Simulation summary

Compound; Functional; Remark; Result
iridium monosilicide (010) on top of barium zinc fluoride (010); r²SCAN+rVV10 with HSE06 band edges; this method failed a lab check: a barrier's change between two metals on one substrate; "n-SBH 1.22 eV; p-SBH 5.94 eV"
NbB on diamond(001); r²SCAN with HSE06 band edges; this method failed its lab check; "n-SBH 4.34 eV; p-SBH 0.96 eV"
PdCu contact to gallium arsenide (110); r²SCAN with HSE06 band edges; this method failed its lab check; "n-SBH 0.57 eV; p-SBH 0.66 eV"
Pt(001) on ZrO2(001) (baddeleyite structure); r²SCAN+rVV10 with HSE06 band edges; -; n-SBH 1.94 eV
Pt7Cu contact to aluminum phosphide (001); r²SCAN with HSE06 band edges; this method failed its lab check; "n-SBH 0.68 eV; p-SBH 1.57 eV"
platinum dialuminide contact to 3C-SiC(100); r²SCAN with HSE06 band edges; this method failed its lab check; "n-SBH 0.97 eV; p-SBH 1.26 eV"
MnCu2Al contact to aluminum antimonide (001); r²SCAN with HSE06 band edges; this method failed its lab check; "n-SBH 0.95 eV; p-SBH 0.62 eV"
osmium dioxide contact to aluminum nitride (000-1); r²SCAN with HSE06 band edges; this method failed its lab check; "n-SBH 2.40 eV; p-SBH 3.21 eV"
yttrium dicarbide contact to AlGaSb2(001); r²SCAN with HSE06 band edges; this method failed its lab check; "n-SBH 0.42 eV; p-SBH 0.42 eV"
yttrium dodecaboride (110) on top of niobium pentoxide (100); r²SCAN+rVV10 with HSE06 band edges; this method failed a lab check: a barrier's change between two metals on one substrate; "n-SBH 0.27 eV; p-SBH 3.84 eV"
Ti2AlN contact to diamond(100); r²SCAN with HSE06 band edges; this method failed its lab check; "n-SBH 3.84 eV; p-SBH 1.46 eV"
Nb(110) on CaZrO3(001) (orthorhombic perovskite structure); r²SCAN+rVV10 with HSE06 band edges; -; n-SBH 0.89 eV
WRh3 contact to Ga2AsSb(110); r²SCAN with HSE06 band edges; this method failed its lab check; "n-SBH 0.36 eV; p-SBH 0.05 eV"
Pt3Sn(111) on Nb2O5(100) (B-type pentoxide structure); r²SCAN+rVV10 with HSE06 band edges; -; n-SBH 0.53 eV
pentatantalum trisilicide (110) on top of tellurium dioxide (110); r²SCAN+rVV10 with HSE06 band edges; this method failed a lab check: a barrier's change between two metals on one substrate; "n-SBH 2.12 eV; p-SBH 2.01 eV"
Tm on CdS(000-1); r²SCAN with HSE06 band edges; "this method failed a lab check: a barrier's change between two contacts on one III–V crystal; this method failed a lab check: a barrier's change between two nitrides or other such compounds on Si or Ge; 4f levels left out"; "n-SBH 0.21 eV; p-SBH 1.96 eV"